Task: estimate the SevenNet-l3i5 (machine-learned potential) result for a neutral Se vacancy (site 2 of 2) in a sheet of Zr3Se4Te2 (27-atom cell, from the pure elements).
Answer: formation energy E_f 2.53 eV

Q: What does optB88-vdW give for a neutral vacancy on the zirconium sublattice in AlZr2N in R-3m (52-site supercell, all Δμ = 0 relative to the elemental phases) (remark: doubtful: it includes the strain energy of another functional's geometry)?
A: The formation energy E_f is 2.98 eV.

Task: estimate the r2SCAN+SOC result for neutral copper at an interstitial site in BiAgCa in Cmc2_1 (24-site supercell, all Δμ = 0 relative to the elemental phases) (remark: doubtful: it includes the strain energy of another functional's geometry).
Answer: formation energy E_f 1.59 eV

Task: estimate the r2SCAN result for the neutral molybdenum self-interstitial in MoSiC2 in R3m (32-site supercell, all Δμ = 0 relative to the elemental phases) (remark: doubtful: a reported test of magnetic order or of stability may not show what is said of it).
Answer: formation energy E_f 2.46 eV

Task: estimate the LDA result for neutral hydrogen at an interstitial site in HfYSb in P4/nmm (24-site supercell, all Δμ = 0 relative to the elemental phases) (remark: doubtful: it includes the strain energy of another functional's geometry).
Answer: formation energy E_f -1.05 eV

Task: estimate the SCAN+rVV10 result for a neutral vacancy on the nitrogen sublattice (next to 3 Al and 1 In) in AlIn2N3 in P6_3mc (48-site supercell, all Δμ = 0 relative to the elemental phases) (remark: doubtful: it includes the strain energy of another functional's geometry).
Answer: formation energy E_f 3.99 eV

Task: estimate the r2SCAN+SOC result for a neutral niobium antisite on the palladium site in AlPd2Nb in P4/mmm (32-site supercell, all Δμ = 0 relative to the elemental phases) (remark: doubtful: it includes the strain energy of another functional's geometry).
Answer: formation energy E_f 1.55 eV

Q: What does rMS-RPBEl give for a neutral O interstitial in Mg3PtPd2Zn3 in P-62m (27-atom cell, from the pure elements) (remark: doubtful: it includes the strain energy of another functional's geometry)?
A: The formation energy E_f is -1.56 eV.

Q: What does PBEsol give for a neutral vacancy on the aluminum sublattice (next to 6 Al, 2 Co, 2 Ir and 4 Ni) in Al3NiCoIr in Amm2 (24-site supercell, all Δμ = 0 relative to the elemental phases)?
A: The formation energy E_f is 2.73 eV.

Q: What does r2SCAN give for a neutral silicon antisite on the gold site in AuBa2Si in R3m (28-site supercell, all Δμ = 0 relative to the elemental phases)?
A: The formation energy E_f is 0.77 eV.

Task: estimate the PBEsol result for a neutral vacancy on the calcium sublattice (7-fold site) in AlGa2Ca4 in R-3m (28-site supercell, all Δμ = 0 relative to the elemental phases).
Answer: formation energy E_f 1.32 eV

Task: estimate the PBEsol result for a neutral vacancy on the sulfur sublattice (site 2 of 2) in CrMn2GeS6 in R3 (30-site supercell, all Δμ = 0 relative to the elemental phases).
Answer: formation energy E_f 2.06 eV